* AlN (aluminum nitride) in #186, periodically ordered alloy containing 1 Cd_Al per 8 Al lattice sites, B4 parent lattice, cell formula Al7CdN8, cell symmetry P3m1, total charge 0, tensile axis [0001], uniaxial stress conditions: HSE06 on r2SCAN geometries (remark: on a coarse k-mesh that may miss the band edges) E_LUMO − E_HOMO at the r²SCAN σ_max (0 in case of carrier doping by the impurity) 0.00 eV
* gas-phase reaction SnCl3(NHtBu) → SnCl3 + NHtBu: PBE0-D3(BJ) Sn-N bond distance to the departing ligand in the reactant complex 1.991 Å, total Wiberg-Mayer bond index to the leaving ligand 0.87, reciprocal of the compliance constant of the bond that breaks 280 N/m, q_Bader(leaving ligand) in the reactant -0.41 e, D_e to unrelaxed fragments 282 kJ mol⁻¹
* Ge-doped monoclinic ZrO2 (P21/c) with 6.25% of cation sites substituted, lattice-matched to the polar phase's (001) plane under +1% biaxial strain, own minimum-energy orientation, cation disorder from a single Zr30Ge2O64 SQS: r²SCAN (remark: not checked against measurements) relative energy with respect to the ferroelectric Pca2_1 film -45.8 meV per formula unit
* (2×1) reconstruction of clean Si(001), band of the scissor of SiH2 bonded to C and Si (one mode per cell) at the reacting site after the step SiH3CH3(g) → SiH2CH3* + H* (at the two atoms of one dimer (bare Si and bare Si)), simulation cell of 2.4 nm²: rev-vdW-DF2 (remark: the product may have lower forms) ν̃_harm 900 cm⁻¹
* reaction hfac* → CF2C(O)CHC(CF3)O* + F* on Al-terminated θ-CuAl2(001), hfac: hexafluoroacetylacetonate: harmonic transition-state theory on optB88-vdW//rev-vdW-DF2 (remark: the same calculation in rev-vdW-DF2 missed its lab check on barriers; the surface itself rearranges) log10 k_f(200 °C) in s⁻¹ 8.4, log10 k_f(300 °C) in s⁻¹ 9.3, log10 k_f(400 °C) in s⁻¹ 10.0
* bare Ru(0001), C atom (in CO; bonded to O, and to 3 Ru of the surface) of reacted tricarbonyl(1,3-cyclohexadiene)ruthenium (split into C8H8O2Ru (on Ru) and CO (on Ru)), coverage 0.99 per nm²: PBEsol ΔSCF on r2SCAN+rVV10 geometries (remark: not checked against measurements; other products may be lower) core-level C 1s binding-energy shift (relative to C bonded to O and Ru in gaseous Ru(chd)(CO)3, after adding the adsorbate-free surface's work function) -2.66 eV
* pristine Mo(110), reaction benzotriazole → C6H4N3* + H* (by N-H scission), 1.12 nm² slab cell, gas phase at 10 Pa: transition-state theory on optB88-vdW//r2SCAN+rVV10 (remark: r2SCAN+rVV10 missed its lab check on sticking probabilities; with estimated vibrations) common logarithm of the forward reaction rate coefficient (per second, from the adsorbed state) at 250 °C 4.8
* substitutional nitrogen impurity (N_O) in amorphous In-Ga-Zn-O of composition In:Ga:Zn = 3:1:2, at an O site with original In–O bond lengths of 2.07, 2.13 and 2.15 Å: HSE06 (relaxed in HSE06) (remark: a learned potential made the glass; not checked against measurements, and a related check on crystals missed; one site in one model) ΔE_rxn of O vacancy filling (½N2 reference, charge 0 → -1, E_F = E_C, negative when favored) 1.49 eV, ΔE_rxn of O vacancy filling (½N2 reference, charge +2 → -1, E_F = E_C, negative when favored) 2.45 eV
* (Sc, Nb)-codoped t-Hf0.5Zr0.5O2 (P42/nmc) with dopants on 12.5% and 12.5% of cation sites, respectively, stress-free, Hf12Zr12Sc4Nb4O64 SQS supercell, one configuration: GGA-PBEsol (remark: not checked against measurements) theoretical E_gap (counting any defect levels) 3.33 eV
* an isolated pair of neutral Rb and Te atoms, lowest electronic state found, head-on collision, by centre-of-mass energy: scalar-relativistic PBE0 (remark: not checked against measurements) internuclear separation at closest approach for E = 1 eV 2.282 Å, internuclear separation at closest approach for E = 3 eV 2.138 Å, internuclear separation at closest approach for E = 10 eV 1.872 Å, internuclear separation at closest approach for E = 30 eV 1.569 Å, internuclear separation at closest approach for E = 100 eV 1.238 Å, internuclear separation at closest approach for E = 300 eV 0.950 Å
* antipolar orthorhombic (Pbca) ZrO2 with Sm on 6.25% of the cation sites and compensating vacancies on 1.56% of the O sites, stress-free, one quasi-random Zr30Sm2O63 cell: r2SCAN+rVV10 average effective coordination number of Sm 6.5, d_mean(Sm), bond length 2.319 Å, average effective coordination number of Zr 6.7, d_mean(Zr), bond length 2.148 Å, average effective coordination number of O 3.4, d_mean(O), bond length 2.151 Å
* α-cristobalite SiO2(101) with 4.9 OCH3 per nm², surface Si atom (bonded to 4 O; 2.3 Å below the surface's top heavy atom; one of 4 alike): PBEsol ΔSCF on r2SCAN+rVV10 geometries (remark: its lab check passed, but had no case like this) Si 2p3/2 binding energy (referenced to the vacuum level, calibrated to one measured line) 107.23 eV, E_B(Si 2p3/2) − E_B(substrate Si 2p3/2) -0.16 eV